crystal  symmetry  functional  volume [Å³/atom]
CaNiO3  P63mc  HSE06  11
Pb4GeSe5  I4, tetragonal  PET-MAD-S 1.6 (machine-learned potential)  29